With RPBE, we obtain for In at the Σ11 (113)[1-10] symmetric tilt grain boundary in fcc Rh (one solute atom per 0.84 nm²) (remark: the same calculation in r2SCAN missed its lab check) an E$_{seg}$ at the most favorable segregation site, relative to a substitutional site in bulk Rh (negative if bound) of -0.34 eV.